* titanium(III) nitride (space group Fm3̄m), Sn_N: PBEsol on r2SCAN geometries (remark: not checked against measurements) solution energy of Sn relative to bulk Sn and N₂ 11.31 eV
* iridium monosilicide (space group Pnma), Cl trapped at a vacancy of Si, 6 Ir and 2 Si around Cl, counting Si vacancy formation relative to pure Si, Cl supplied by HCl with loss of H₂: PBEsol on rescaled r2SCAN geometries (remark: not checked against measurements) solution energy without ZPE correction 4.69 eV, E_sol incl. r2SCAN ZPE 4.68 eV
* zirconium(III) nitride (space group Fm3̄m), P trapped at a vacancy of Zr, P uptake from PH₃ with H₂ evolution, at a site bordered by 1 N, counting the cost of creating the vacancy by moving one Zr to its elemental phase: r2SCAN (remark: not checked against measurements) solution energy without ZPE correction 5.63 eV, dissolution energy including zero-point vibrational energy 5.45 eV
* trimolybdenum silicide (space group Pm3̄n), W_Si, element-rich limits at μi = μi(pure element) or where a vacancy formation energy reaches zero, other compounds neglected: RPBE on r2SCAN geometries (remark: not checked against measurements) W impurity formation energy in the Mo-rich limit, referenced to bulk W 0.92 eV, W impurity formation energy in the Si-rich limit, referenced to bulk W 2.14 eV